DFT results

C14H13AgF6N5P (P-1) by r2SCAN+rVV10 => N 2p PDOS per atom integrated over occupied states 3.4, DOS-weighted average of E − E_VBM over occupied N 2p states -4.30 eV, H 1s PDOS per atom integrated over occupied states 0.7, DOS-weighted average of E − E_VBM over occupied H 1s states -6.14 eV, F 2p PDOS per atom integrated over occupied states 5.6, DOS-weighted average of E − E_VBM over occupied F 2p states -5.15 eV
Gd2CaS2F4 (I4/mmm) by DFT-r2SCAN => average Bader volume of Ca 11.1 Å^3, average Bader volume of Gd 14.9 Å^3, average Bader volume of S 24.2 Å^3, average Bader volume of F 12.9 Å^3
Cs2LiCmAt6 (Fm-3m) by r2SCAN+rVV10 => total magnetic moment 0.00 μB per formula unit
intermetallic Sr2RhPdBi4 (Amm2) by r2SCAN+rVV10 => interband imaginary permittivity ε″ at 0.5 eV 59, interband imaginary permittivity ε″ at 0.75 eV 45, interband imaginary permittivity ε″ at 1 eV 35, interband imaginary permittivity ε″ at 1.25 eV 28, interband imaginary permittivity ε″ at 1.5 eV 19, interband imaginary permittivity ε″ at 2 eV 13
intermetallic MgGa4 (Imma) by DFT-r2SCAN => ρλ product along the least favorable axis 8.38 ×10⁻¹⁶ Ω m²
FeV3S6 (iron vanadium sulfide) (P6_322) by DFT-r2SCAN => largest local spin moment inside an integration sphere 3.15 Bohr magnetons
BiCuNiS3 (bismuth copper nickel sulfide) (P2_12_12_1) by DFT-r2SCAN => Bi 6s PDOS per atom integrated over occupied states 1.9, DOS-weighted average of E − E_VBM over occupied Bi 6s states -10.81 eV, Bi 6p PDOS per atom integrated over occupied states 2.4, Cu 3d PDOS per atom integrated over occupied states 9.7, DOS-weighted average of E − E_VBM over occupied Cu 3d states -2.13 eV, Ni 3d PDOS per atom integrated over occupied states 8.7
intermetallic La2Pt3AgZn4 (P-4m2) by DFT-r2SCAN => unscreened Drude plasma frequency ħω_p 4.26 eV, minimum Drude plasma frequency over polarization directions 3.38 eV, lowest plasmon frequency 11.48 eV, −Re(ε)/Im(ε) at a wavelength of 633 nm 0.60, solar absorptance of an opaque sample 36 %, light transmittance τ_v of a 10 nm layer 36 %